Computed values

Task: estimate the transition-state theory on rev-vdW-DF2//r2SCAN+rVV10 result for the reaction O-H* + HfCp(NMe2)3 → O-Hf(C5H5)(NMe2)2* + HNMe2 (HfCp(NMe2)3 = (cyclopentadienyl)tris(dimethylamido)hafnium) on amorphous TiO2 with 4.1 OH/nm² (1.46 nm² slab cell, gas phase at 10 Pa) (remark: this method missed its lab check on sticking probabilities; an upper limit; no saddle was found; one patch of a glass that a learned potential made).
Answer: log10 of the reaction probability per impingement at T = 250 °C 0.0

Task: estimate the transition-state theory with Eckart tunneling on ωB97M-V//ωB97X-D3(BJ) result for the abstraction reaction Al(C2H5)3 + OH → Al(CH3CH)(C2H5)2 + H2O in the gas phase (remark: in ωB97M-V at 300 °C it's limited by collisions, so only an upper bound; overstated, as the saddle lies below the reactants; the pair may be trapped as a complex).
Answer: high-pressure-limit log₁₀(reaction efficiency per collision) at 100 °C 0.0, high-pressure-limit log₁₀(reaction efficiency per collision) at 200 °C 0.0, high-pressure-limit log₁₀(reaction efficiency per collision) at 300 °C 0.0 and high-pressure-limit log₁₀(reaction efficiency per collision) at 400 °C 0.0

Q: What does transition-state theory with Eckart tunneling on ωB97M-V//ωB97X-D3(BJ) give for the gas-phase conversion of CuI to Cu(SiH3) via silylation by Si2H6 with release of SiH3I (remark: not checked against measurements; overstated, as the saddle lies below the reactants)?
A: The high-pressure-limit log₁₀(reaction efficiency per collision) at 100 °C is -4.5, the high-pressure-limit log₁₀(reaction efficiency per collision) at 200 °C is -4.3, the high-pressure-limit log₁₀(reaction efficiency per collision) at 300 °C is -4.2 and the high-pressure-limit log₁₀(reaction efficiency per collision) at 400 °C is -4.2.

Q: What does transition-state theory with Eckart tunneling on ωB97M-V//ωB97X-D3(BJ) give for the vapor-phase conversion of Ir(CH2CHCH2)(CO)3 and Al(CH3)3 into Ir(CH3)(CO)3 and Al(CH2CHCH2)(CH3)2 by exchange of ligands (remark: not checked against measurements; part of the path wasn't followed, so the barrier may be higher; a lower saddle may exist)?
A: The high-pressure-limit log₁₀(reaction efficiency per collision) at 100 °C is -16.0, the high-pressure-limit log₁₀(reaction efficiency per collision) at 200 °C is -13.9, the high-pressure-limit log₁₀(reaction efficiency per collision) at 300 °C is -12.5 and the high-pressure-limit log₁₀(reaction efficiency per collision) at 400 °C is -11.5.